With LAK on r²SCAN geometries, we obtain for an O atom (bonded to 2 In, 1 Ga and 1 Zn at 1.99 to 2.20 Å) in amorphous In-Ga-Zn-O (In:Ga:Zn = 1:1:2) (pristine structure from quench run 6) (remark: such values missed their lab check; a learned potential made the glass) a ¹⁷O C_Q of -2.61 MHz.

With r²SCAN, we obtain for SnO2 (P42/mnm) heavily doped with P to 1.1×10²¹ cm⁻³ (4.17% substitution of Sn) (neutral dopants on a regular lattice, r2SCAN cell of the dopant-free crystal) (remark: not checked against measurements) a direction-averaged linear strain of the lattice at zero stress of -0.319 %, a lattice strain parallel to c on releasing the cell constraint of -0.432 %, a strain normal to the c axis if the cell were allowed to relax of -0.262 %, a (Δa/a)/N_dopant of -2.77 Å³ and a calculated change in Eg due only to the lattice strain from the dopants of 0.116 eV.

With HSE06+rVV10 on r²SCAN+rVV10 geometries, we obtain for one Sb atom on free-standing monolayer h-BN with a six-atom hole (one ring) whose 6 rim atoms each carry one H (remark: the same calculation in r2SCAN+rVV10 missed its lab check) a saddle-point energy for permeation relative to the free atom of 1.65 eV and a transition-state energy for passing through the sheet, relative to an adatom on the pristine sheet of 1.83 eV.

With r²SCAN+rVV10 with HSE06 band edges, we obtain for P on Sn's site in alpha-SnO [P4/nmm] (in the growth that favours it most, with chemical potentials relative to the elements of -1.46 eV for P and 0 eV for Sn) (remark: an unsure finite-size correction; not checked against measurements) an energy of formation for net charge +1 with the electron chemical potential at the VBM of 2.25 eV and a formation energy for EF in the middle of the band gap of 2.39 eV.

With r²SCAN-D4//ωB97X-D3(BJ), we obtain for gaseous SnCl4(OMe2) (name: tetrachloro(dimethyl ether)tin) (remark: not checked against measurements) a vertical ionization energy of 10.07 eV, an adiabatic ionization potential (cation consists of loosely bound fragments) of 9.41 eV, a vertical electron affinity (VEA) of 1.11 eV, an adiabatic electron affinity for forming the anion as weakly bound fragments of 2.43 eV and a vertical electron detachment energy of the weakly bound anionic fragment complex of 3.44 eV.

With RPBE//rev-vdW-DF2, we obtain for NH3 on Mo(321) (remark: the same calculation in rev-vdW-DF2 missed its lab check on binding energies) a harmonic-oscillator adsorption free energy at 10 Pa, 200 °C of 0.34 eV, a harmonic-oscillator adsorption free energy at 10 Pa, 300 °C of 0.55 eV and a harmonic-oscillator adsorption free energy at 10 Pa, 400 °C of 0.76 eV.

With r²SCAN-D4//ωB97X-D3(BJ), we obtain for the gas-phase reaction e + CF3CH2I → CF3CHI + H⁺ + 2e (parent molecule: 1,1,1-trifluoro-2-iodoethane) a thermochemical threshold at 0 K of 17.62 eV.

With PBE0-D3(BJ) on r²SCAN+rVV10 geometries, we obtain for the reaction P-O + H2 → P-H + H-O of one molecule with one P-O bond in glassy phosphosilicate network of composition Si32P4O74 with 0.125 P atoms per Si (single site chosen for a low-energy product: bond length 1.58 Å, P under attack bound to 4 O, departing O bound to 1 P and 1 Si with a bond angle of 147°) (remark: the glass is a bond-switching model) a calculated electronic gap of the cell at k = 0 before the gas molecule enters of 7.85 eV, a calculated Γ-point electronic gap of the cell in the initial state (molecule in place, not yet reacted) of 7.89 eV and a calculated HOMO–LUMO gap of the product cell at Γ of 7.81 eV.

With ωB97X-D3(BJ), we obtain for the gas-phase protolysis WOCl4 + CH3OH → WO(CH3O)Cl3 + HCl a newly formed W–O bond distance in product 1 of 1.84 Å, a Mayer bond index for the W-O bond formed in the first product of 1.21, a Hirshfeld stockholder charge on the first product's tungsten atom of 0.73 e, a length of the newly formed H–Cl bond in the second product of 1.28 Å and a Mayer bond order (MBO) of the newly formed H–Cl bond in the second product of 0.99.

Calculations on Si-N bond breaking in silicon nitride (modeled by the cluster Si(NH2)3-NH2) by an aqueous etchant of HF plus H3PO4 (3 more waters included explicitly, 1 mol dm⁻³ etchant with its components already associated, proceeds associatively) with ωB97M-V/C-PCM//B3LYP-D4 (remark: this method missed its lab check; ωB97M-V's Si-N barriers are far below those from measured etch rates) yield a Gibbs free energy barrier at 25 °C (largest rise from the reactants or any preceding minimum, including off-path minima) of 102.8 kJ mol⁻¹ and a base-10 logarithm of the per-bond Eyring rate in s⁻¹ at 25 °C and a pre-associated etchant concentration of 1 mol L⁻¹ of -5.2.

Calculations on wurtzite AlN with In on 16.7% of the cation sites (stress-free, one quasi-random Al40In8N48 cell, single domain) with LDA (remark: not checked against measurements) yield an elastic constant C11 of 357 GPa, an elastic constant C12 of 137 GPa, an elastic constant C13 of 110 GPa, an elastic constant C33 of 355 GPa and an elastic constant C44 of 99 GPa.

With DD-PBE0 on HSE06 geometries, we obtain for a complex of a carbon-site vacancy and carbon-site phosphorus (VC–PC) in 4H-silicon carbide (4H polytype, charge 0, spin 1/2, on the hexagonal site of C and the quasi-cubic site of C, about Cs symmetry, nucleus: P with 4 Si at 2.14 to 2.26 Å, part of the defect, 3.4 Å from the atom with the most spin) (remark: this charge is never the stable one; the isotropic part lacks core polarization) an isotropic ³¹P hyperfine coupling constant of -23.8 MHz and an anisotropic part of the ³¹P hyperfine tensor, (A∥ − a_iso)/2 of -1.20 MHz.

Calculations on the model's 7 O atoms bonded to one Ga, one In and one Zn in the amorphous InGaZn4O7 in a stack of amorphous HfO2 on amorphous InGaZn4O7 with PBEsol on HSE06 geometries (remark: atoms' shifts narrowly missed their lab check; one small model of the interface) yield an average initial-state binding-energy shift ΔEB of the O 1s level from its mean in the interior of the amorphous InGaZn4O7 of -0.26 eV, a lowest initial-state shift ΔEB of the O 1s level relative to its mean in the interior of the amorphous InGaZn4O7 of -0.52 eV and a maximum initial-state O 1s XPS chemical shift, measured from the mean peak position inside the amorphous InGaZn4O7 of -0.02 eV.

With ωB97X-D3(BJ), we obtain for gaseous Sc(OMe)3⁻ (doublet, anion of: trimethoxoscandium) a distance between the central Sc atom and a coordinating O atom of 1.922 Å and a θ(O–Sc–O) of 114 degrees.

With rev-vdW-DF2, we obtain for adsorbed CH3CNCH3 on the Si-terminated (011) surface of MnP-type RhSi (axis convention b < a < c) a smallest bond length between C of the adsorbate and Rh of the surface of 2.03 Å, a smallest bond length between N of the adsorbate and Si of the surface of 1.83 Å, a C–C bond distance in the adsorbate of 1.50 Å and a maximum C–N bond distance in the adsorbate of 1.46 Å.

With transition-state theory on HSE06-D3(BJ)//r²SCAN+rVV10, we obtain for the reaction SiHCl3(g) → SiHCl2* + Cl* (dissociative adsorption; SiHCl2 goes to the Ge atom and Cl to the Si atom) at neighbouring atoms of two dimers in one row (bare Si and bare Ge) on otherwise H-passivated Si(001)-2×1 surface (surface supercell of 2.36 nm²) (remark: r2SCAN+rVV10 missed its lab check on barriers) a lg(r/s⁻¹) per free surface site, gas → TS, 1 Torr, 400 °C of 3.4, a lg(r/s⁻¹) per free surface site, gas → TS, 1 Torr, 600 °C of 3.0, a lg(r/s⁻¹) per free surface site, gas → TS, 1 Torr, 800 °C of 2.8, a lg(r/s⁻¹) per free surface site, gas → TS, 1 Torr, 1000 °C of 2.7, a log10 k (s⁻¹) for barrier crossing from the adsorbed state, 400 °C of 10.3 and a log10 k (s⁻¹) for barrier crossing from the adsorbed state, 600 °C of 10.7.

Calculations on trimethylgallium (TMGa) on clean Ta(110) (coverage 0.81 per nm², reacted: split into GaCH3 (on Ta) and 2 × CH3 (on Ta), 2 Ga-C bonds opened) with r²SCAN+rVV10 (remark: this method missed its lab check; other products may be lower) yield an energy of reactive adsorption from the gas phase, negative for exothermic adsorption of -4.06 eV.

Calculations on interstitial oxygen near the interface between amorphous SiO2 and the underlying amorphous InGaZnO4 (a-InGaZnO4, distance to interface 2: 6.2 Å, bonded neighbors at q = +2: 1 In, 1 O, 1 Zn, at q = -2: 2 Ga, 1 In, 1 Zn) with HSE06 (remark: one site in one model; a metastable level; not converged with the cell's size; an unsure charge correction; this method missed its lab check; includes rebonding) yield a configuration coordinate displacement ΔQ for the +2/+1 transition of 21.5 amu^½ Å.

Calculations on a Zn atom (neighbours O at 1.91, 1.94, 1.97 and 2.02 Å; nearest metal Zn at 2.97 Å; 3.43 Å from the defect) at an O vacancy (charge +1; the missing O was bonded to 2 Ga and 1 Zn; nearest metals Ga at 1.6 Å, Zn at 1.8 Å, Ga at 2.1 Å, Zn at 3.4 Å and Zn at 3.4 Å) in amorphous Ga-Zn-O with Ga:Zn = 1:5 with r²SCAN (remark: not checked against measurements; a learned potential made the glass; the isotropic part lacks core polarization; this form is never the stable one in HSE06) yield a contact hyperfine coupling to the Zn-67 nucleus of -9.4 MHz, a smallest-magnitude principal value of the ⁶⁷Zn hyperfine tensor of -9.1 MHz, a ⁶⁷Zn hyperfine tensor eigenvalue of second-largest magnitude of -9.3 MHz and a principal value of A(⁶⁷Zn) with the largest magnitude of -9.7 MHz.

With rev-vdW-DF2, we obtain for bond cleavage in MoO2(NH)Br* yielding MoO2(NH)* and Br* on the Mo/N-terminated (001) facet of β-phase Mo2N (remark: the program warned about an electronic state) a Mo-Br bond length in the transition state (breaking bond) of 3.32 Å, an absolute value of the transition-state imaginary frequency, frozen slab of 47 cm-1, a q_Bader(ads) at the TS of -1.77 e and a ΔZPE‡ (forward) of -0.01 eV.

Calculations on an O atom (bonded to 1 In and 2 Ga; 3.97 Å from the defect) at an O vacancy (charge +2; the missing O was bonded to 2 In, 1 Ga and 1 Zn; nearest metals In at 2.1 Å, Ga at 2.2 Å, Zn at 2.5 Å, Zn at 3.6 Å and In at 3.6 Å) in amorphous In-Ga-Zn-O (In:Ga:Zn = 1:3:2) with HSE06 on r²SCAN geometries (remark: such values missed their lab check; a learned potential made the glass) yield a ¹⁷O C_Q of 6.13 MHz.

Calculations on the gas-phase ligand exchange Pt(CH3)3Cp + BH3 → PtH(CH3)2Cp + BH2CH3 with r²SCAN-D4//ωB97X-D3(BJ) (remark: not checked against measurements) yield a reaction enthalpy ΔHr (298 K) of -72.4 kJ mol⁻¹.

With transition-state theory on HSE06-D3(BJ)//r²SCAN+rVV10, we obtain for H2 adsorbed on methylated amorphous SiO2 (a model of SiOCH), with 2.8 Si-CH3 and 1.4 OH per nm², carrying the product of O-H* + Ru(cymene)(chd) → O-Ru(cymene)(chd·H)* (lateral cell area 1.45 nm², under 10 Pa of gas) (remark: not checked against measurements; one patch of a glass that a learned potential made; the slab may have a lower form) a log10(θ) at adsorption-desorption equilibrium for the intact molecule, 250 °C, reactions ignored of -7.7.

Calculations on phosphorus-site tin (SnP) in zinc-blende boron phosphide [F-43m] (N_defect = 1e20 cm^-3, charge state -1, free-carrier scattering omitted) with PBEsol (partly with r²SCAN force constants) + T-matrix and Boltzmann transport (remark: the same calculation in r2SCAN missed its lab check on dopants that give free carriers) yield an average defect scattering rate of 1.5 THz phonons from the force-constant difference alone of 0.0087 ns⁻¹, an average defect scattering rate of 2 THz phonons from the force-constant difference alone of 0.027 ns⁻¹, an average defect scattering rate of 3 THz phonons from the force-constant difference alone of 0.14 ns⁻¹, an average defect scattering rate of 4 THz phonons from the force-constant difference alone of 0.56 ns⁻¹, an average defect scattering rate of 6 THz phonons from the force-constant difference alone of 13 ns⁻¹ and an average defect scattering rate of 8 THz phonons from the force-constant difference alone of 51 ns⁻¹.

With ωB97M-V//ωB97X-D3(BJ), we obtain for the gas-phase dissociation Hf(OMe)4(PH3) → Hf(OMe)3(PH3) + OCH3 (remark: not checked against measurements) a BDE(0 K) of 5.05 eV.

Calculations on the homogeneous gas reaction AlCl3 + SiF2 → Al(SiClF2)Cl2 (bond insertion) with ωB97M-V//ωB97X-D3(BJ) yield a reaction enthalpy ΔHr (298 K) of -64.2 kJ mol⁻¹, a Gibbs free energy of reaction at 100 °C and 1 bar of -10.2 kJ mol⁻¹, a Gibbs free energy of reaction at 200 °C and 1 bar of 5.2 kJ mol⁻¹, a Gibbs free energy of reaction at 300 °C and 1 bar of 20.6 kJ mol⁻¹ and a Gibbs free energy of reaction at 400 °C and 1 bar of 35.9 kJ mol⁻¹.

Calculations on the decomposition of the NH adsorbate to H and N adatoms on ruthenium (10-15) with r²SCAN+rVV10//rev-vdW-DF2 (remark: not checked against measurements) yield a reaction energy with each species adsorbed separately of -0.35 eV.

Calculations on Rh(211) with adsorbed cyclo-CH2CH2CH2CH2CH2CH2CH2CH2 with optB88-vdW//rev-vdW-DF2 (remark: the same calculation in rev-vdW-DF2 missed its lab check) yield a binding energy to the surface (negative if bound) of -1.09 eV and a formation energy with CH4(g) and H2(g) as reference states of 4.37 eV.

Calculations on neutral Si–N bond hydrolysis in Si(CH3)(OH)2–NHSiH3 (SiCN cluster model) in water (3 additional explicit water molecules, pure water, associative pathway, not the lowest one found) with PBE0-D3(BJ)/SMD//B3LYP-D4 (remark: this method missed its lab check; ωB97M-V's Si-N barriers are far below those from measured etch rates) yield an effective activation Gibbs energy at 25 °C (maximum rise above the lowest preceding minimum, reactants included) of 98.8 kJ mol⁻¹.

With r²SCAN, we obtain for ordered Se-for-Si substitution (1 per 16 Si sites) in silicon [Fd-3m] (charge-neutral Si15Se cell with F-43m symmetry, sheared on the (111) plane in the [11-2] direction, remaining stresses relaxed to zero) a Cauchy shear stress τ under 37.6% shear deformation of 6.76 GPa, a Cauchy shear stress τ under 38.5% shear deformation of 6.65 GPa and a Cauchy shear stress τ under 39.4% shear deformation of 6.65 GPa.

With LAK on r²SCAN geometries, we obtain for an In atom (neighbours O at 2.11, 2.19, 2.20, 2.20, 2.21 and 2.62 Å; nearest metal Zn at 3.09 Å; 4.89 Å from the defect) at an O vacancy (charge +1; the missing O was bonded to 2 In and 2 Zn; nearest metals In at 2.3 Å, In at 2.3 Å, Zn at 2.7 Å, Zn at 3.1 Å and In at 3.7 Å) in amorphous In-Ga-Zn oxide (In:Ga:Zn = 2:1:2) (remark: a learned potential made the glass; it may ionize in a larger cell; this form is never the stable one in HSE06) an integrated s spin density within the atom's PAW sphere of 0.009 electrons, an atomic p spin population (PAW sphere) of 0.002 electrons and an on-site d spin population (PAW sphere) of 0.000 electrons.

Calculations on interstitial H in Pd2Si [P-62m] (under 1 bar of H2, if no compound forms) with PBEsol on rescaled r²SCAN geometries (remark: not checked against measurements) yield a log₁₀ solubility of H (H/host atomic ratio) at 100 °C of -9.6, a log₁₀ solubility of H (H/host atomic ratio) at 400 °C of -6.6 and a log₁₀ solubility of H (H/host atomic ratio) at 800 °C of -5.1.